First-principles data

TiN (100), bare, reaction [CH3S]* + Mo(CO)6 → [CH3S]Mo(CO)5* + CO at a full inhibitor layer of methanethiol (bound by MeSH → CH3S* + ½ H2; 6.2 per nm²), 1.78 nm² periodic slab model; r²SCAN+rVV10 (remark: not checked against measurements); reaction energy (from the separated reactants to the adsorbed products) 0.49 eV; reaction energy (from the separated reactants to the separated products) 0.50 eV
hydroxylated (-111) surface of monoclinic HfO2 with terminal and bridging OH coverages of 2.3 and 2.3 nm⁻², respectively, reaction Hf(NMe2)4 → Hf(NMe2)3* + NMe2* (Hf(NMe2)4 = tetrakis(dimethylamido)hafnium) at a full inhibitor layer of (dimethylamino)trimethylsilane (bound by SiMe3(NMe2) + H* → SiC3H9* + C2H7N; 3.1 per nm²), less one molecule per cell,, 1.31 nm² periodic slab model; HSE06-D3(BJ)//r²SCAN+rVV10 (remark: not checked against measurements; other bonds change too; the reference layer relaxed to a lower form); reaction energy (from the separated reactants to the adsorbed products) -0.60 eV
methylated amorphous SiO2 as a model for SiOCH, with 2.8 Si–CH3 nm⁻² and 1.4 OH nm⁻², reaction O-[C3H9Si]* + Ni(dmap)2 → O-Ni(dmap)* + [C3H9Si]dmap (Ni(dmap)2 = bis(1-dimethylamino-2-propoxo)nickel) at a full inhibitor layer of (dimethylamino)trimethylsilane (bound by SiMe3(NMe2) + H* → SiC3H9* + C2H7N; 0.7 per nm²), 1.45 nm² periodic slab model; optB88-vdW//r²SCAN+rVV10 (remark: not checked against measurements; one patch of a glass that a learned potential made; the slab may have a lower form); reaction energy (from the separated reactants to the adsorbed products) -0.12 eV